Computed values

1. As4CoH10O16 in #2: r2SCAN+U+rVV10 net moment 0.00 μB/atom
2. Li2VSiO5 in P4/nmm: r2SCAN+U net moment 0.00 μB/atom
3. CrPZr in #129: r2SCAN net moment 0.00 μB/atom
4. PdSb2Y6 in #189: r2SCAN+rVV10 net moment 0.49 μB/atom
5. O9Os3Y in #11: r2SCAN net moment 0.00 μB/atom
6. AmPt in #63: r2SCAN net moment 3.38 μB/atom
7. vanadium monoselenide in #194: r2SCAN net moment 0.00 μB/atom
8. Am3Ga4LaO12 in #6: r2SCAN net moment 0.90 μB/atom
9. C26H28CoF2N4O10 in #2: r2SCAN+rVV10 net moment 0.04 μB/atom
10. Cs2KV3F12 in P-1: r2SCAN+U net moment 0.33 μB/atom
11. Ba6OSi2 in #14: r2SCAN net moment 0.00 μB/atom
12. Ca2CoHfO6 in #14: r2SCAN+U net moment 0.00 μB/atom
13. C3Cr4Ge3Ta2 in #15: r2SCAN net moment 0.00 μB/atom
14. AuGaV6 in #12: r2SCAN net moment 0.07 μB/atom
15. CaAg2InF8 in P2/m: r2SCAN net moment 0.08 μB/atom
16. O19Ta6U2 in #63: r2SCAN+U net moment 0.15 μB/atom
17. V17Zr2 in #166: r2SCAN net moment 0.06 μB/atom
18. Al3Ni7 in #12: r2SCAN net moment 0.00 μB/atom
19. Ti3Pd4Sn2 in P-3m1: r2SCAN net moment 0.25 μB/atom
20. CrMo2Ti in #216: r2SCAN net moment 0.00 μB/atom
21. AlRhTiV in #216: r2SCAN net moment 0.75 μB/atom
22. F6MoNaTl2 in #225: r2SCAN+U net moment 0.30 μB/atom
23. CaScAs in P4/nmm: r2SCAN net moment 0.00 μB/atom
24. Br6CsNaW in #163: r2SCAN+U+rVV10 net moment 0.22 μB/atom